{"formula": "Mg3Al2Ge3(210)", "sg": "Pnma, No. 62", "xc": "r²SCAN", "surface energy per unit area [J/m²]": 0.69}
{"formula": "K3PS4", "sg": "Pnma, No. 62", "xc": "r²SCAN", "ρ [g/cm3]": 2.11, "decomposition energy ΔEd (compound minus competing phases) [meV per atom]": -68, "cohesion energy [eV per atom]": 3.41}
{"formula": "Mg3Rh3Ga", "sg": "I4mm, No. 107", "xc": "LDA", "enthalpy of formation [eV per atom]": -0.54}
{"formula": "CaPt3", "sg": "Pm-3m", "xc": "r²SCAN", "net spin moment [Bohr magnetons per atom]": 0.00}
{"formula": "PtTe5", "sg": "P2/m, No. 10", "xc": "r²SCAN", "ρ [g/cm3]": 7.65, "decomposition energy ΔEd (compound minus competing phases) [meV per atom]": 43, "cohesion energy [eV per atom]": 3.01, "DOS at the Fermi level [per eV per atom]": 0.23}
{"formula": "Y2ZrN", "sg": "Immm, No. 71", "xc": "r2SCAN+rVV10, from the elastic constants", "polycrystalline P-wave velocity VP [km s⁻¹]": 4.83, "transverse elastic wave velocity vt of the polycrystalline material [km s⁻¹]": 2.40, "θD from the elastic constants Cij [K]": 258}
{"formula": "Cs3(SeH)Se(011)", "sg": "P2_1/c, No. 14", "xc": "r2SCAN+rVV10", "surface energy per unit area [J/m²]": 0.19}
{"formula": "Rh6AgGa5(001)", "sg": "Cmmm, No. 65", "xc": "r²SCAN", "WF [eV]": 4.15}
{"formula": "Zr4CN3", "sg": "C2/m", "xc": "r²SCAN", "shear elastic modulus [GPa]": 167, "modulus of elasticity [GPa]": 412}
{"formula": "Sr5Sn2As6", "sg": "Pbam, No. 55", "xc": "HSE06", "computed Eg [eV]": 0.66}
{"formula": "LiGe3Te4", "sg": "Amm2, No. 38", "xc": "r2SCAN+rVV10", "net spin moment [Bohr magnetons per atom]": 0.00}
{"formula": "Mg2Ag5Ga3(105)", "sg": "P4/mmm, No. 123", "xc": "r²SCAN", "surface energy per unit area [J/m²]": 0.79}
{"formula": "AgZnGaS3", "sg": "I-42d, No. 122", "xc": "r2SCAN+rVV10", "net spin moment [Bohr magnetons per atom]": 0.00}
{"formula": "MnRhAs(11-20)", "sg": "P-62m, No. 189", "xc": "r²SCAN", "surface energy per unit area [J/m²]": 1.30}
{"formula": "Sb2TeS2", "sg": "Pnma", "xc": "r2SCAN+rVV10", "shear elastic modulus [GPa]": 11, "modulus of elasticity [GPa]": 28}
{"formula": "defect chalcopyrite ZnGa2S4", "xc": "r²SCAN", "ρ [g/cm3]": 3.77, "decomposition energy ΔEd (compound minus competing phases) [meV per atom]": -30, "cohesion energy [eV per atom]": 3.60, "experimental value": "density 3.8 g/cm³ (defect chalcopyrite, structure assignment uncertain)"}